Calculated properties

Within r²SCAN, Se substituting for Cu at the Σ5 (210)[001] symmetric tilt grain boundary in fcc Cu (one Se atom per 0.14 nm² of boundary, pulled along its normal at 0 K with the lateral lattice held, 30-site bicrystal 3.6 Å across at its narrowest with boundaries 12 Å apart, strain counted from the clean bicrystal's length) (remark: not fully relaxed) is found to have a largest interstitial hole radius at 24% strain, measured to the nearest atom centre of 2.9 Å and a maximum interatomic lateral slip at 24% strain of 2.7 Å.